Simulation summary

CuInYZn in F4̄3m / DFT-r2SCAN / Y 4d orbital occupancy per atom: 2.7 / occupied Y 4d band center relative to the Fermi level: -2.73 eV / Cu 3d orbital occupancy per atom: 9.7 / occupied Cu 3d band center relative to the Fermi level: -3.39 eV / Zn 3d orbital occupancy per atom: 9.9 / occupied Zn 3d band center relative to the Fermi level: -8.04 eV
C₈H₁₂FeN₂O₄S in Pmc2₁ / r²SCAN+rVV10 / C 2p orbital occupancy per atom: 2.7 / DOS-weighted average of E − E_VBM over occupied C 2p states: -6.37 eV / O 2p orbital occupancy per atom: 4.7 / DOS-weighted average of E − E_VBM over occupied O 2p states: -5.92 eV / S 3p orbital occupancy per atom: 1.2 / DOS-weighted average of E − E_VBM over occupied S 3p states: -9.29 eV
B₂Mo₂Ti in P4/mbm / DFT-r2SCAN / Ti 3d orbital occupancy per atom: 2.8 / occupied Ti 3d band center relative to the Fermi level: -2.56 eV / Mo 4d orbital occupancy per atom: 5.2 / occupied Mo 4d band center relative to the Fermi level: -3.27 eV / B 2p orbital occupancy per atom: 2.5 / occupied B 2p band center relative to the Fermi level: -4.34 eV
N₂Pu₂Te in I4/mmm / DFT-r2SCAN / Pu 6d orbital occupancy per atom: 1.8 / occupied Pu 6d band center relative to the Fermi level: -3.69 eV / Pu 5f orbital occupancy per atom: 5.0 / occupied Pu 5f band center relative to the Fermi level: -1.65 eV / N 2p orbital occupancy per atom: 3.6 / occupied N 2p band center relative to the Fermi level: -3.49 eV
Fe₂O₄Zn in P3m1 / r²SCAN+U / Zn 3d orbital occupancy per atom: 9.9 / DOS-weighted average of E − E_VBM over occupied Zn 3d states: -4.74 eV / Fe 3d orbital occupancy per atom: 5.6 / DOS-weighted average of E − E_VBM over occupied Fe 3d states: -5.97 eV / O 2p orbital occupancy per atom: 5.2 / DOS-weighted average of E − E_VBM over occupied O 2p states: -3.21 eV
Fe₄NpP₁₂ in Im3̄ / DFT-r2SCAN / P 3p orbital occupancy per atom: 3.4 / DOS-weighted average of E − E_VBM over occupied P 3p states: -4.33 eV
Y2Sc2Sn2N in I4/mmm / DFT-r2SCAN / Y 4d orbital occupancy per atom: 1.9 / occupied Y 4d band center relative to the Fermi level: -2.40 eV / Sc 3d orbital occupancy per atom: 1.7 / occupied Sc 3d band center relative to the Fermi level: -2.63 eV / Sn 5s orbital occupancy per atom: 1.4 / occupied Sn 5s band center relative to the Fermi level: -7.83 eV
Au₄In₃Si in Pmm2 / DFT-r2SCAN / Au 5d orbital occupancy per atom: 9.6 / occupied Au 5d band center relative to the Fermi level: -5.10 eV / In 5s orbital occupancy per atom: 1.3 / occupied In 5s band center relative to the Fermi level: -5.38 eV / In 5p orbital occupancy per atom: 2.0 / occupied In 5p band center relative to the Fermi level: -4.09 eV
Cs₃O₆Rb₂U in C2/m / DFT-r2SCAN / Cs 5p orbital occupancy per atom: 5.9 / occupied Cs 5p band center relative to the Fermi level: -7.96 eV / Rb 4p orbital occupancy per atom: 6.0 / occupied Rb 4p band center relative to the Fermi level: -9.96 eV / U 6d orbital occupancy per atom: 1.8 / occupied U 6d band center relative to the Fermi level: -2.57 eV
Br₅ClNa₆ in C2/m / r²SCAN+rVV10 / Br 4p orbital occupancy per atom: 5.7 / DOS-weighted average of E − E_VBM over occupied Br 4p states: -0.88 eV / Cl 3p orbital occupancy per atom: 5.8 / DOS-weighted average of E − E_VBM over occupied Cl 3p states: -1.45 eV
Cu₂GaPt in P4/mmm / DFT-r2SCAN / Ga 4p orbital occupancy per atom: 2.5 / occupied Ga 4p band center relative to the Fermi level: -4.77 eV
Mo₄TaW₃ in Immm / DFT-r2SCAN / Ta 5d orbital occupancy per atom: 3.9 / occupied Ta 5d band center relative to the Fermi level: -2.64 eV / W 5d orbital occupancy per atom: 4.9 / occupied W 5d band center relative to the Fermi level: -2.93 eV / Mo 4d orbital occupancy per atom: 5.2 / occupied Mo 4d band center relative to the Fermi level: -2.86 eV